According to PW91, Na4HF3 (space group Pm-3m) has a G_Hill of 27.38 GPa, a Hill Young's modulus E_H of 67.10 GPa, a ΔE_mix vs. Fm-3m NaF and Fm-3m NaH of 2.667 meV/atom, a Voigt-Reuss-Hill Poisson ratio ν_VRH of 0.225, a polycrystalline P-wave velocity of 5.679 km s⁻¹ and a transverse wave speed c_T in a polycrystalline solid of 3.382 km s⁻¹.
According to PET-OMat-S (machine-learned potential), rhombohedral Y3TlZnAsP3 (space group R3m) has a G_Hill of 10.68 GPa, a Hill Young's modulus E_H of 29.42 GPa, a maximum zone-centre vibrational frequency of the computational cell of 292.2 cm^-1 and a ΔE_mix vs. P-43m Y3TlZnP4 and P-43m Y3TlZnAs4 of -1.253 meV/atom.
According to Stillinger-Weber (force field), cubic ordered ZnTe0.75Se0.25 (space group P-43m) has a G_Hill of 25.76 GPa, a Hill Young's modulus E_H of 68.17 GPa, a maximum zone-centre vibrational frequency of the computational cell of 301.7 cm^-1, a ΔE_mix vs. F-43m ZnTe and F-43m ZnSe of 10.24 meV/atom, a Voigt-Reuss-Hill Poisson ratio ν_VRH of 0.323 and a polycrystalline P-wave velocity of 4.204 km s⁻¹.
According to PET-OMAD-S (machine-learned potential), orthorhombic ordered Ga0.5Al0.5Sb0.25As0.75 (space group Fmm2) has a G_Hill of 35.20 GPa, a Hill Young's modulus E_H of 88.50 GPa, a maximum zone-centre vibrational frequency of the computational cell of 350.0 cm^-1 and a ΔE_mix vs. P-4m2 GaAlSb2 and P-4m2 GaAlAs2 of 13.87 meV/atom.
According to PET-OMat-S (machine-learned potential), rhombohedral chromium telluride (Cr2Te3) (space group R-3) has a G_Hill of 26.40 GPa, a Hill Young's modulus E_H of 62.72 GPa, an elastic constant C11 of 70.78 GPa, an elastic constant C12 of 16.98 GPa, an elastic constant C13 of 19.48 GPa and an elastic constant C33 of 50.79 GPa.
At the MACE-MPA-0+D3(BJ) (machine-learned potential) level, orthorhombic ScTaN2O (space group Cmmm) shows a G_Hill of 28.79 GPa, a Hill Young's modulus E_H of 80.74 GPa, a maximum zone-centre vibrational frequency of the computational cell of 800.7 cm^-1, a Voigt-Reuss-Hill Poisson ratio ν_VRH of 0.402, a polycrystalline P-wave velocity of 5.618 km s⁻¹ and a transverse wave speed c_T in a polycrystalline solid of 2.273 km s⁻¹.
At the PET-OMAD-S (machine-learned potential) level, orthorhombic ordered CuCl0.5I0.5 (space group Pmc2_1) shows a G_Hill of 12.01 GPa and a Hill Young's modulus E_H of 33.52 GPa.
According to PET-OMat-S (machine-learned potential), rhombohedral manganese iron cobalt silicide (MnFeCo6Si8) (space group R3) has a G_Hill of 115.5 GPa, a Hill Young's modulus E_H of 293.4 GPa, an elastic constant C11 of 366.8 GPa, an elastic constant C12 of 133.8 GPa, an elastic constant C13 of 137.3 GPa and an elastic constant C33 of 364.4 GPa.
According to PET-OMat-S+D3(BJ) (machine-learned potential), TiSnSi8C10 (space group R3m) has a G_Hill of 128.7 GPa, a Hill Young's modulus E_H of 316.8 GPa, an elastic constant C11 of 410.5 GPa, an elastic constant C12 of 101.8 GPa, an elastic constant C13 of 65.73 GPa and an elastic constant C33 of 477.5 GPa.
According to rigid-ion Morse (force field), SnGeO4 (space group P21/c) has a G_Hill of 118.4 GPa, a Hill Young's modulus E_H of 307.5 GPa, a Voigt-Reuss-Hill Poisson ratio ν_VRH of 0.299, a polycrystalline P-wave velocity of 7.637 km s⁻¹, a transverse wave speed c_T in a polycrystalline solid of 4.091 km s⁻¹ and a Θ_D (elastic) of 631.6 K.
At the MACE-MPA-0 (machine-learned potential) level, triclinic ordered Hf0.25Zr0.75O2 (space group P1) shows a G_Hill of 80.74 GPa, a Hill Young's modulus E_H of 212.4 GPa, a maximum zone-centre vibrational frequency of the computational cell of 692.8 cm^-1, a ΔE_mix vs. P21/c HfO2 and P21/c ZrO2 of 1.077 meV/atom, a Voigt-Reuss-Hill Poisson ratio ν_VRH of 0.315 and a polycrystalline P-wave velocity of 6.734 km s⁻¹.
At the MACE-MPA-0 (machine-learned potential) level, hexagonal Au-Ag-Sn compound Au2AgSn3 (space group P-6m2) shows a G_Hill of 12.51 GPa, a Hill Young's modulus E_H of 35.20 GPa, an elastic constant C11 of 77.08 GPa, an elastic constant C12 of 64.46 GPa, an elastic constant C13 of 46.01 GPa and an elastic constant C33 of 101.5 GPa.
At the PET-MAD-S 1.6 (machine-learned potential) level, orthorhombic HfTaTi2Ge4Si4 (space group C222) shows a G_Hill of 93.74 GPa, a Hill Young's modulus E_H of 226.4 GPa, a maximum zone-centre vibrational frequency of the computational cell of 362.5 cm^-1 and a ΔE_mix vs. F222 HfTiGe2Si2 and F222 TaTiGe2Si2 of -2.318 meV/atom.
According to PBE+D3, Cd2HgSeTe2 (space group P3m1) has a G_Hill of 12.03 GPa, a Hill Young's modulus E_H of 32.92 GPa, an elastic constant C11 of 61.55 GPa, an elastic constant C12 of 33.84 GPa and an elastic constant C13 of 29.43 GPa.
At the PBEsol level, rhombohedral Al2CTe (space group R3m) shows a G_Hill of 32.16 GPa, a Hill Young's modulus E_H of 83.18 GPa, an elastic constant C11 of 133.4 GPa, an elastic constant C12 of 34.47 GPa, an elastic constant C13 of 36.55 GPa and an elastic constant C33 of 121.5 GPa.
According to PET-OMat-S (machine-learned potential), InAlSb2 (space group P-4m2) has a G_Hill of 22.35 GPa, a Hill Young's modulus E_H of 57.14 GPa, an elastic constant C11 of 77.47 GPa, an elastic constant C12 of 19.13 GPa, an elastic constant C13 of 33.09 GPa and an elastic constant C33 of 61.20 GPa.